- Nb5Al3 (space group Cmmm): HISS (remark: without LO-TO splitting) highest optical phonon frequency at Γ 344 1/cm
- VCrNi8 (space group P4/m), +2.4% biaxial strain parallel to (001): DFT (PBEsol) min. optical phonon freq. at Γ (imag. as negative) 146.9 1/cm